Simulation summary

Q: What does SevenNet-l3i5 (machine-learned potential) give for triclinic ordered In0.5Al0.25Ga0.25Se (space group No. 1)?
A: The volume is 28.1 Å³/atom.